Computed values

compound  space group  theory  CIE L*  redness (a*)  CIELAB b* (+ yellow, − blue)  chroma in the CIE L*a*b* colour space
hexagonal BaC6  P6_3/mmc, #194  r2SCAN  79  1  11  11
monoclinic PtNb6Ti2  C2/m, #12  r2SCAN  84  0.00  6  6
tetragonal RhRu2YC  P4/mmm, #123  r2SCAN  76  -2  0.00  2
Y3MgIr2PtZn2  Amm2  r2SCAN  79  5  2  5
hexagonal Sn2Ga3AuCa3  P-62m, #189  r2SCAN  84  -2  5  5
orthorhombic Ga2AuMg6  Immm, #71  r2SCAN  76  17  -9  19
AgCu2GeSe4  I-42m  r2SCAN  55  3  1  3
Nb2RhIr  P4/mmm  r2SCAN  82  -2  -4  4